Calculated properties

HSE06 ΔSCF on r2SCAN geometries run on non-crystalline In–Ga–Zn oxide with [In]:[Ga]:[Zn] = 3:2:1, Ga atom (neighbours O at 1.84, 1.85 and 1.93 Å; H at 1.57 Å; nearest metal In at 2.98 Å; 1.57 Å from the defect) at an O vacancy holding one H (charge +1; as H on metal; the missing O was bonded to 1 In and 2 Ga; nearest metals Ga at 1.7 Å, Ga at 2.1 Å, In at 2.5 Å, Ga at 3.0 Å and Zn at 3.6 Å) (remark: not checked against measurements; a learned potential made the glass; without the cell's charged background, about 0.2 eV higher per unit of positive charge) finished: core-electron binding energy shift ΔCEBE of Ga 2p from the Ga mean in the defect-free film = -0.30 eV
HSE06 ΔSCF on r2SCAN geometries run on non-crystalline In–Ga–Zn oxide with [In]:[Ga]:[Zn] = 1:3:6, Ga atom (neighbours O at 1.80, 1.80 and 1.81 Å; H at 1.67 Å; nearest metal Ga at 3.05 Å; 1.67 Å from the defect) at an O vacancy holding two H (charge 0; as two H on metals; the missing O was bonded to 2 Ga and 1 Zn; nearest metals Ga at 1.8 Å, Ga at 1.9 Å, Zn at 2.5 Å, Ga at 2.6 Å and Zn at 3.2 Å) (remark: not checked against measurements; a learned potential made the glass) finished: core-electron binding energy shift ΔCEBE of Ga 2p from the Ga mean in the defect-free film = 0.14 eV